{"compound": "CaMg2Rh", "space_group": "#62", "method": "r2SCAN meta-GGA", "resistivity rise at 300 K [% per K]": 0.36, "resistivity at 77 K [μΩ cm]": 3.3, "resistivity of 8nm wire along best of three axes at 300 K [μΩ cm]": 31, "current weighted mean free path at 300 K [nm]": 9.9, "Drude lifetime at 300 K [fs]": 17, "electronic thermal conductivity by Wiedemann Franz at 300 K [W/(m K)]": 37}
{"compound": "Y3Ir2AuIn3", "space_group": "#189", "method": "r2SCAN meta-GGA", "resistivity rise at 300 K [% per K]": 0.35, "resistivity at 77 K [μΩ cm]": 8.6, "resistivity of 8nm wire along best of three axes at 300 K [μΩ cm]": 30, "current weighted mean free path at 300 K [nm]": 3.8, "Drude lifetime at 300 K [fs]": 7.0, "electronic thermal conductivity by Wiedemann Franz at 300 K [W/(m K)]": 17}
{"compound": "NdPdGa", "space_group": "#62", "method": "r2SCAN meta-GGA", "resistivity rise at 300 K [% per K]": 0.34, "resistivity at 77 K [μΩ cm]": 15, "resistivity of 8nm wire along best of three axes at 300 K [μΩ cm]": 75, "current weighted mean free path at 300 K [nm]": 3.0, "Drude lifetime at 300 K [fs]": 6.3, "electronic thermal conductivity by Wiedemann Franz at 300 K [W/(m K)]": 10}
{"compound": "ScCuGe", "space_group": "#189", "method": "r2SCAN meta-GGA", "resistivity rise at 300 K [% per K]": 0.38, "resistivity at 77 K [μΩ cm]": 5.2, "resistivity of 8nm wire along best of three axes at 300 K [μΩ cm]": 44, "current weighted mean free path at 300 K [nm]": 15, "Drude lifetime at 300 K [fs]": 37, "electronic thermal conductivity by Wiedemann Franz at 300 K [W/(m K)]": 19}
{"compound": "ThRhSn", "space_group": "#189", "method": "r2SCAN meta-GGA", "resistivity rise at 300 K [% per K]": 0.34, "resistivity at 77 K [μΩ cm]": 9.7, "resistivity of 8nm wire along best of three axes at 300 K [μΩ cm]": 45, "current weighted mean free path at 300 K [nm]": 12, "Drude lifetime at 300 K [fs]": 23, "electronic thermal conductivity by Wiedemann Franz at 300 K [W/(m K)]": 16}